With RPBE//rev-vdW-DF2, we obtain for the reaction SiH2Cl2* → SiH2Cl* + Cl* on Si-terminated C54-TiSi2(111) precovered with 10.3 Cl per nm² (1.36 nm² of surface per periodic cell) (remark: the layer has a lower arrangement that the search missed; the surface itself rearranges; counts from the reactant's rearranged layer; may include a further rebuilding of the surface; only an estimate, as no saddle converged) a transition-state level on the energy profile, with the gas-phase reactant as zero of 4.27 eV.
With RPBE//rev-vdW-DF2, we obtain for the surface reaction CpAl(N(CH3)2)2(ads) → CpAl(N(CH3)2)(ads) + N(CH3)2(ads) on Al/Co-terminated CoAl(110) a transition-state level on the energy profile, with the gas-phase reactant as zero of -0.34 eV.